DFT results

Compound & Symmetry & Functional & Result \\
\hline
Sc2PdAl & Fm-3m & r²SCAN & lightness (L*) 67; colour parameter a* 1; b* -3; CIELAB chroma 3 \\
Np1 Rb4 Se5 & I4 & r²SCAN+rVV10 & modulus of the Np atomic spin moment with SO coupling 2.21 Bohr magnetons; total spin magnetic moment with spin-orbit coupling 0.93 μB per formula unit \\
Cu1 Ta1 & Pmmn & r²SCAN & absolute value of the nuclear quadrupole coupling constant of copper 12.4 MHz; Cu NQR frequency ν$_{NQR}$ (highest line) 6.50 MHz \\
C$_{12}$H$_7$CuF$_5$N & P-1 & r²SCAN+rVV10 & absolute value of the nuclear quadrupole coupling constant of copper 82.0 MHz; Cu NQR frequency ν$_{NQR}$ (highest line) 41.1 MHz \\
FeB-type YNi & Pnma & r²SCAN & 4d orbital population per Y atom (occupied states) 2.1; normalized first moment of the occupied Y 4d projected density of states about E$_F$ -2.00 eV; 3d orbital population per Ni atom (occupied states) 8.9; normalized first moment of the occupied Ni 3d projected density of states about E$_F$ -1.86 eV \\
ScHfRuZn & P4mm & r²SCAN & ε′(633 nm) 6.3; ε$_2$ at 633 nm 24 \\
La6YMg5 & Cmmm & r²SCAN & lightness (L*) 81; colour parameter a* 4; b* 2; CIELAB chroma 4 \\
Ba2 Bi4 In2 Sn1 & C2/m & r²SCAN+rVV10 & stiffness coefficient c$_{11}$ 48.3 GPa; stiffness coefficient c$_{12}$ 19.0 GPa; stiffness coefficient c$_{13}$ 18.4 GPa; stiffness coefficient c$_{22}$ 68.9 GPa; stiffness coefficient c$_{23}$ 31.4 GPa; stiffness coefficient c$_{33}$ 37.2 GPa \\
In1 La2 Pt4 Zn3 & P-4m2 & r²SCAN & cell volume per atom 20.0 Å3/atom \\
BaTiGe2O7 & C2 & r²SCAN & first-neighbor distance r(Ge–O) 1.72 angstrom; first-neighbor distance r(Ti–O) 1.89 angstrom; first-neighbor distance r(Ba–O) 2.52 angstrom \\
Al6 Mo1 Zr1 & P4/mmm & r²SCAN & lightness (L*) 76; colour parameter a* 4; b* -5; CIELAB chroma 6 \\
Eu1 F1 H1 O1 & C2/m & r²SCAN & electron effective mass 1.00 m₀ \\